Simulation summary

HSE06 predicts that AuRhS2 (P2/c) has a volume per atom of 18.4 A^3/atom.
PBEsol predicts that RbLiHfF6 (P312, No. 149) has a polycrystalline shear modulus in the Voigt-Reuss-Hill approximation of 11.89 GPa, an E_Hill of 31.02 GPa, an elastic tensor component C11 of 48.10 GPa, an elastic tensor component C12 of 21.80 GPa and an elastic tensor component C13 of 16.53 GPa.
r2SCAN gives Ti8CoPd3 (P4/mmm, No. 123) ((110) plane strained biaxially by +1%) an electronic DOS in a window of about ±0.4 eV centered on the Fermi energy of 0.701 states/eV per atom, an electron spin polarization in an energy window around E_F of 2.58 % and a largest local magnetic moment (spin contribution) of 1.208 μ_B.
OFR2 gives CrFeSi2 (Fm-3m, No. 225) an electronic DOS in a window of about ±0.2 eV centered on the Fermi energy of 1.025 states/eV per atom, a Fermi-surface average of v_F of 2.342 10⁵ m/s, an electron spin polarization in an energy window around E_F of -74.68 % and a largest local magnetic moment (spin contribution) of 1.082 μ_B.